Calculated properties

Pnma Ru4Si3(001) on Fm-3m SrO(100) | r2SCAN+rVV10 with HSE06 band edges (remark: this method failed a lab check: a barrier's change between two metals on one substrate) | Φ$_{Bn}$: 2.01 eV | Φ$_{Bp}$: 2.76 eV
monolayer MoTe2 on As(0001) | r2SCAN+rVV10 with HSE06 band edges (remark: this method failed a lab check: a barrier's change between two contacts, against spectra) | Φ$_{Bn}$: 0.460 eV | Φ$_{Bp}$: 0.916 eV